{"compound": "the gas-phase dissociation GeH2Me2 → GeHMe2 + H", "method": "ωB97M-V//ωB97X-D3(BJ)", "remark": "not checked against measurements", "dissociation energy at 0 K [eV]": 3.59}
{"compound": "vapor-phase elimination of atomic H from IrHF₃ to give IrF₃", "method": "B2GP-PLYP-D3(BJ)//ωB97X-D3(BJ)", "remark": "not checked against measurements", "dissociation energy at 0 K [eV]": 2.45}
{"compound": "gas-phase dissociation HNMe2 → NHMe + CH3", "system": "parent molecule: dimethylamine", "method": "CCSD(T)//ωB97X-D3(BJ)", "remark": "not checked against measurements", "dissociation energy at 0 K [eV]": 3.41}
{"compound": "the gas-phase dissociation SiH(SH) → Si(SH) + H", "method": "CCSD(T)//ωB97X-D3(BJ)", "remark": "not checked against measurements", "dissociation energy at 0 K [eV]": 3.18}
{"compound": "vapor-phase elimination of atomic O from ReOF to give ReF", "method": "ωB97M-V//ωB97X-D3(BJ)", "remark": "not checked against measurements; a ground state's spin is unsure", "dissociation energy at 0 K [eV]": 6.45}
{"compound": "gas-phase dissociation SiH(NMe2)3 → SiH(NMe2)2 + NMe2", "method": "ωB97M-V//ωB97X-D3(BJ)", "remark": "not checked against measurements", "dissociation energy at 0 K [eV]": 4.20}
{"compound": "gas-phase dissociation PCl2(SMe) → PCl2 + SMe", "method": "PBE0-D3(BJ)//ωB97X-D3(BJ)", "remark": "not checked against measurements", "dissociation energy at 0 K [eV]": 2.61}
{"compound": "the gas-phase dissociation GaFBr2 → GaFBr + Br", "method": "PBE0-D3(BJ)//ωB97X-D3(BJ)", "remark": "not checked against measurements", "dissociation energy at 0 K [eV]": 3.48}
{"compound": "vapor-phase elimination of atomic Cl from WF₂Cl₃ to give WF₂Cl₂", "method": "ωB97M-V//ωB97X-D3(BJ)", "remark": "not checked against measurements", "dissociation energy at 0 K [eV]": 3.28}
{"compound": "gas-phase dissociation ZnCl(OMe) → Zn(OMe) + Cl", "method": "r²SCAN-D4//ωB97X-D3(BJ)", "remark": "not checked against measurements", "dissociation energy at 0 K [eV]": 4.41}
{"compound": "vapor-phase elimination of atomic F from CHFClI to give CHClI", "method": "r²SCAN-D4//ωB97X-D3(BJ)", "remark": "not checked against measurements", "dissociation energy at 0 K [eV]": 4.41}
{"compound": "vapor-phase elimination of atomic I from CCl₂BrI to give CCl₂Br", "method": "PBE0-D3(BJ)//ωB97X-D3(BJ)", "remark": "not checked against measurements", "dissociation energy at 0 K [eV]": 1.53}